* Ir(111), with a quarter layer of O in fcc hollows (2×2), surface Ir atom (bonded to 9 Ir, and to N of the adsorbate; 1.1 Å below the adsorbate-free surface's top heavy atom) beside intact adsorbed pyridine, coverage 0.98 per nm²: r2SCAN ΔSCF on r2SCAN+rVV10 geometries (remark: its lab check passed, but had no case like this; at best metastable, as a reacted form is lower) Ir 4f7/2 core-electron binding energy (CEBE) from EF on a scale anchored to one measured line 60.51 eV, Ir 4f7/2 BE shift from the substrate signal -0.29 eV, initial-state component of the Ir 4f7/2 binding energy shift with respect to the substrate line -0.42 eV, final-state contribution to the Ir 4f7/2 core-level shift relative to the substrate peak 0.13 eV